Calculated properties

Task: estimate the r²SCAN on HSE06 geometries result for a missing Al atom in theta-Al$_2$O$_3$ (charge +1, spin 1, on the Al site with 4 O at a mean 1.77 Å, about C1 symmetry, nucleus: O with 2 Al at 1.89 to 1.90 Å, with the most spin) (remark: the state is in doubt).
Answer: C$_Q$(¹⁷O) -14.9 MHz and net unpaired spin inside the atomic Voronoi polyhedron 0.867 electrons

Task: estimate the LC-ωPBE-D3(BJ)/SMD//B3LYP-D4 result for the aqueous cleavage of the Hf-O bond of Hf(OH)3-OZr(OH)3 (a cluster model of doped or mixed HfO2) by water (3 further explicit waters, in pure water, hydrolysis) (remark: this method missed its lab check; includes the metal's uptake of water; the metal may hold too few waters; forms with a further bridge, which can be much lower, were left out).
Answer: complexation free energy at 25 °C (reactant complex minus separated reactants) -77.7 kJ mol⁻¹, ΔG‡ (Hf–O cleavage, 25 °C, vs. separated reactants) -17.7 kJ mol⁻¹ and G(product complex) − G(separated reactants) at 25 °C -25.9 kJ mol⁻¹

Q: What does rev-vdW-DF2 give for W_i (intralayer) in free-standing monolayer 2H-WTe$_2$ (remark: such values missed their lab check)?
A: The (-/2-) level relative to the valence band maximum is 1.79 eV, the (-/2-) level's depth below the conduction band minimum is -0.69 eV and the vacuum-referenced (-1/-2) charge transition level is -3.11 eV.

Q: What does r²SCAN give for an O atom (neighbours Ga at 1.88 Å (which has 4 O), Ga at 1.89 Å (5 O), Ga at 1.93 Å (5 O)) in reduced-density amorphous InGaZnO$_4$ (ρ = 5.53 g cm⁻³) (quenched structure 7, no defects) (remark: not checked against measurements; a learned potential made the glass)?
A: The ΔE$_B$(O 1s, initial state) with respect to the pristine-film O average is 0.17 eV.